Calculated properties

Compound  Space group  Case  Method  Remark  Donor level (0/1+) above E_v [eV]  Donor level (0/1+) below E_c [eV]
thallium bismuth ditelluride  R3̄m  Pb(Tl) center  r2SCAN+rVV10 with HSE06 band edges  further charges may be stable  0.67  0.00